r2SCAN + SOC gives electrons in scheelite-type NaReO<sub>4</sub> a thermopower at 600 K for a doping level of 1e+18 cm⁻³ of -727 μV/K, a thermopower at 600 K for a doping level of 1e+19 cm⁻³ of -529 μV/K, a thermopower at 600 K for a doping level of 1e+20 cm⁻³ of -332 μV/K and a thermopower at 600 K for a doping level of 1e+21 cm⁻³ of -144 μV/K.
r2SCAN + SOC predicts that electrons in ilmenite NaSbO<sub>3</sub> has a thermopower at 600 K for a doping level of 1e+18 cm⁻³ of -472 μV/K, a thermopower at 600 K for a doping level of 1e+19 cm⁻³ of -277 μV/K and a thermopower at 600 K for a doping level of 1e+20 cm⁻³ of -110 μV/K.
r2SCAN + SOC gives electrons in Mg3ZnS4 [P-43m] a thermopower at 600 K for a doping level of 1e+18 cm⁻³ of -414 μV/K, a thermopower at 600 K for a doping level of 1e+19 cm⁻³ of -224 μV/K and a thermopower at 600 K for a doping level of 1e+20 cm⁻³ of -78 μV/K.
r2SCAN + SOC gives holes in SrSbSe<sub>2</sub>F [P4/nmm] (remark: The undoped crystal's own electrons and holes change the coefficient by 10 μV/K or more up to 10¹⁹ per cm³ at 300 K, up to 10¹⁹ at 600 K and up to 10²⁰ at 900 K, and the second set's often at heavier doping and lower temperature too. Those values, of which some even have their sign reversed, hang on the gap, and on giving electrons and holes the same relaxation time. r2SCAN usually makes a gap too narrow. HSE06 gives these bands a gap of 0.06 eV) a thermopower at 600 K for a doping level of 1e+18 cm⁻³ of 5 μV/K, a thermopower at 600 K for a doping level of 1e+19 cm⁻³ of 36 μV/K and a thermopower at 600 K for a doping level of 1e+20 cm⁻³ of 74 μV/K.